[PBEsol] Hf2NiAu (#99): ρ × λ (directional average) = 13.22 10⁻¹⁶ Ω m², basal-plane ρλ = 12.19 10⁻¹⁶ Ω m², ρλ along the c-axis = 15.92 10⁻¹⁶ Ω m², Poisson's ratio (Voigt–Reuss–Hill average) = 0.319, polycrystalline longitudinal sound velocity = 4.004 km/s, speed of sound (shear waves, polycrystal) = 2.064 km/s